DFT results

Pb₂AlNbO₆ (P4/mmm)
functional: r²SCAN
average volume per atom: 12.2 Å³/atom